crystal; system; functional; remark; log10 of an upper bound on the rate constant in s⁻¹ (300 °C, in 100 Pa of N2)
gas-phase reaction Mo((CH3)3CN)2(N(CH3)2)2 → Mo(CH3C(CH3)N)((CH3)3CN)(N(CH3)2)2 + CH3; -; a collision-limit estimate on PBE0-D3(BJ) with Lindemann falloff; not checked against measurements; -3.1
the gas-phase reaction CH3C(O)CHCCH2 → CH3CO + CH2CCH; -; a collision-limit estimate on ωB97M-V//PBE0-D3(BJ) with Lindemann falloff; not checked against measurements; -9.6
gas-phase reaction Al(iPr-amd)(C2H5)2 → Al(CH3CH(CH3)NC(CH3)NCHCH3)(C2H5)2 + CH3; iPr-amd: N,N'-diisopropylacetamidinate; a collision-limit estimate on ωB97M-V//PBE0-D3(BJ) with Lindemann falloff; not checked against measurements; -9.9
gas-phase reaction SiH3CH2CHCH2 → SiH3CHCHCH2 + H; -; a collision-limit estimate on CCSD(T)//PBE0-D3(BJ) with Lindemann falloff; not checked against measurements; -15.9
gas-phase reaction Al(CH3CH(CH2)CH3)Cl2 → Al(CH3CHCH2)Cl2 + CH3; -; a collision-limit estimate on r2SCAN-D4//PBE0-D3(BJ) with Lindemann falloff; not checked against measurements; -7.5
the gas-phase reaction SiH2(CH3)2 → SiH(CH3)2 + H; -; a collision-limit estimate on r2SCAN-D4//PBE0-D3(BJ) with Lindemann falloff; not checked against measurements; -16.8
gas-phase reaction NbI3 → NbI2 + I; -; a collision-limit estimate on CCSD(T)//PBE0-D3(BJ) with Lindemann falloff; not checked against measurements; -12.5
the gas-phase reaction MoF3 → MoF2 + F; -; a collision-limit estimate on PBE0-D3(BJ) with Lindemann falloff; not checked against measurements; -33.0
gas-phase reaction AlCpI2 → AlCpI + I; -; a collision-limit estimate on CCSD(T)//PBE0-D3(BJ) with Lindemann falloff; not checked against measurements; -11.6
gas-phase reaction CFCOH → CFCO + H; -; a collision-limit estimate on PBE0-D3(BJ) with Lindemann falloff; not checked against measurements; -10.1
gas-phase reaction AlBr → Al + Br; -; a collision-limit estimate on ωB97M-V//PBE0-D3(BJ) with Lindemann falloff; not checked against measurements; -32.9
gas-phase reaction Al(N(CH3)2)2(iPr-amd) → Al(N(CH3)2)2 + iPr-amd; iPr-amd: N,N'-diisopropylacetamidinate; a collision-limit estimate on PBE0-D3(BJ) with Lindemann falloff; not checked against measurements; -23.0
the gas-phase reaction Cu(acac)2 → Cu(CH3C(O)CHCO)(acac) + CH3; acac: acetylacetonate; a collision-limit estimate on PBE0-D3(BJ) with Lindemann falloff; not checked against measurements; -9.8
gas-phase reaction NH2CH2CH2NH2 → 2 CH2NH2; -; a collision-limit estimate on ωB97M(2)//PBE0-D3(BJ) with Lindemann falloff; not checked against measurements; -9.7
the gas-phase reaction RuF4 → RuF3 + F; -; a collision-limit estimate on CCSD(T)//PBE0-D3(BJ) with Lindemann falloff; not checked against measurements; -15.1
gas-phase reaction cyclo[CH2CH2CH2CHCH] → cyclo[CH2CH2CHCHCH] + H; -; a collision-limit estimate on PBE0-D3(BJ) with Lindemann falloff; not checked against measurements; -13.4
gas-phase reaction Si(CH3)3(N(CH3)2) → Si(CH3)3(N(CH2)(CH3)) + H; -; a collision-limit estimate on CCSD(T)//PBE0-D3(BJ) with Lindemann falloff; not checked against measurements; -17.1
gas-phase reaction Rh(cod)Cp → RhCp + cod; cod: 1,5-cyclooctadiene; a collision-limit estimate on CCSD(T)//PBE0-D3(BJ) with Lindemann falloff; "not checked against measurements; the products need a change of spin"; -15.0
gas-phase reaction C2H6 → 2 CH3; -; a collision-limit estimate on r2SCAN-D4//PBE0-D3(BJ) with Lindemann falloff; not checked against measurements; -14.6
the gas-phase reaction CH3NHCCH → CHCNH + CH3; -; a collision-limit estimate on CCSD(T)//PBE0-D3(BJ) with Lindemann falloff; not checked against measurements; -8.0
gas-phase reaction WOCl2 → WCl2 + O; -; a collision-limit estimate on PBE0-D3(BJ) with Lindemann falloff; "not checked against measurements; a ground state's spin is unsure"; -50.3
gas-phase reaction CH2CCO → CH2C + CO; -; a collision-limit estimate on ωB97M-V//PBE0-D3(BJ) with Lindemann falloff; not checked against measurements; -1.8
gas-phase reaction CF2CCHC(CF2)OH → CF2CCHC(CF2)O + H; -; a collision-limit estimate on r2SCAN-D4//PBE0-D3(BJ) with Lindemann falloff; not checked against measurements; -12.4
gas-phase reaction AlH2Cp → AlHCp + H; -; a collision-limit estimate on ωB97M-V//PBE0-D3(BJ) with Lindemann falloff; not checked against measurements; -14.1
gas-phase reaction AlF2I → AlF2 + I; -; a collision-limit estimate on r2SCAN-D4//PBE0-D3(BJ) with Lindemann falloff; not checked against measurements; -16.8
gas-phase reaction WO2I2 → WOI2 + O; -; a collision-limit estimate on ωB97M(2)//PBE0-D3(BJ) with Lindemann falloff; not checked against measurements; -44.6
gas-phase reaction CH3CHCO → CH3CH + CO; -; a collision-limit estimate on ωB97M(2)//PBE0-D3(BJ) with Lindemann falloff; "not checked against measurements; the products need a change of spin"; -10.9
gas-phase reaction RuO2 → RuO + O; -; a collision-limit estimate on ωB97M-V//PBE0-D3(BJ) with Lindemann falloff; "not checked against measurements; spin-orbit coupling is treated only roughly; the products need a change of spin"; -36.8
the gas-phase reaction Al(CH3)3 → Al(CH3)2 + CH3; -; a collision-limit estimate on CCSD(T)//PBE0-D3(BJ) with Lindemann falloff; not checked against measurements; -13.7
gas-phase reaction CH3CHCHC(CH3)O → CH3CHCHCO + CH3; -; a collision-limit estimate on r2SCAN-D4//PBE0-D3(BJ) with Lindemann falloff; not checked against measurements; -9.2
gas-phase reaction ZnF2 → ZnF + F; -; a collision-limit estimate on r2SCAN-D4//PBE0-D3(BJ) with Lindemann falloff; not checked against measurements; -33.5
gas-phase reaction AlF3 → AlF2 + F; -; a collision-limit estimate on ωB97M-V//PBE0-D3(BJ) with Lindemann falloff; not checked against measurements; -44.4